Computed values

Formula	Space group	Theory	ΔEf [eV/atom]
InGaO3	R32, rhombohedral	SevenNet-l3i5 (machine-learned potential)	-1.65
Mn2MoO6	P4_2/mnm, tetragonal	PBE+U	-1.98